DFT results

When KFeSi₃O₈ (P3) is calculated with r2SCAN+U, the calculated electronic band gap is 3.62 eV.

When InSb₃O₆(PO₄)₂ (R3̄m) is calculated with DD-RSH-CAM with spin-orbit coupling, the calculated electronic band gap is 6.33 eV.